{"compound": "tetragonal Au2Sc", "space_group": "I4/mmm", "method": "r²SCAN", "volume per atom [A^3/atom]": 18}